compound; space group; method; remark; softest phonon mode frequency (negative if unstable) [cm-1]; high-frequency edge of the phonon DOS [cm-1]
rhombohedral LiOsO3; R-3c; DFT (r2SCAN); has imaginary modes; -152; 780